Compound  Case  Theory  Remark  Result
a free-standing (211) film of 5 cation layers cut from antipolar orthorhombic (Pbca) HfO2  indexed on a 10.0 × 5.2 × 5.0 Å cell, bare  one-shot HSE06 on r2SCAN+rVV10 orbitals and geometries  not checked against measurements; the k-mesh can miss a band edge  ionisation energy (mean of both faces) 7.80 eV; electron affinity (mean of both faces) 2.25 eV; computed band gap (counting any surface states) 5.55 eV
a free-standing (101) film of 5 cation layers cut from tetragonal (P42/nmc) ZrO2  indexed on a 3.6 × 3.6 × 5.2 Å cell, with 1 × (O added as a peroxide) on each face per 45 Å² cell  r2SCAN+rVV10  the same calculation in HSE06 missed its lab check; the k-mesh can miss a band edge  ionisation energy (from the bulk band edge, mean of both faces) 8.19 eV
isolated GaN(11-20) slab of 10 cation planes built from the P6_3mc wurtzite phase  HCl coverage of 1 per 29 Å² on each side  one-shot HSE06 on r2SCAN+rVV10 orbitals and geometries  not checked against measurements; sensitive to the arrangement of H; the k-mesh can miss a band edge  ionisation energy (mean of both faces) 7.60 eV; electron affinity (mean of both faces) 4.52 eV; computed band gap (counting any surface states) 3.08 eV
substrate-free TiO2 film (tetragonal rutile, P42/mnm) with (110) orientation and 6 layers of cations  uncovered surfaces, 2×1 periodic cell  r2SCAN+rVV10  the same calculation in HSE06 missed its lab check; the k-mesh can miss a band edge  ionisation energy (from the bulk band edge, mean of both faces) 7.46 eV
a free-standing (100) film of 6 cation layers cut from β (C2/m) Ga2O3  indexed on a 12.2 × 3.0 × 5.8 Å cell, 2×1 cell, with 2 H2O taken up on each face per 35 Å² cell  r2SCAN+rVV10  not checked against measurements; sensitive to the arrangement of H; the k-mesh can miss a band edge  ionisation energy (face with the higher vacuum level) 6.43 eV; ionisation energy (face with the lower vacuum level) 6.03 eV; electron affinity (face with the higher vacuum level) 3.35 eV; electron affinity (face with the lower vacuum level) 2.95 eV; computed band gap (counting any surface states) 3.08 eV
a free-standing (100) film of 5 cation layers cut from polar orthorhombic (Pca21) Hf0.5Zr0.5O2  polar axis c, Hf and Zr in alternate planes, bare  one-shot HSE06 on r2SCAN+rVV10 orbitals and geometries  not checked against measurements; the k-mesh can miss a band edge  ionisation energy (polarization's positive face) 8.23 eV; ionisation energy (polarization's negative face) 8.36 eV; electron affinity (polarization's positive face) 3.03 eV; electron affinity (polarization's negative face) 3.16 eV; computed band gap (counting any surface states) 5.20 eV
a free-standing (0001) film of 4 cation layers cut from wurtzite (P63mc) AlN  bare, faces named by its polarization as cut  one-shot HSE06 on r2SCAN+rVV10 orbitals and geometries  not checked against measurements; the film left that phase as it relaxed, and what it became depends on the search; the k-mesh can miss a band edge  ionisation energy (polarization's positive face) 6.28 eV; ionisation energy (polarization's negative face) 6.30 eV; electron affinity (polarization's positive face) 1.17 eV; electron affinity (polarization's negative face) 1.19 eV; computed band gap (counting any surface states) 5.11 eV
(100)-cut slab of alpha-PbO2-type SnO2 (Pbcn) with 4 cationic layers and vacuum on both sides  indexing cell: 4.7 × 5.7 × 5.2 Å, adsorbates: none  r2SCAN+rVV10  the same calculation in HSE06 missed its lab check; the k-mesh can miss a band edge  ionisation energy (from the bulk band edge, mean of both faces) 8.95 eV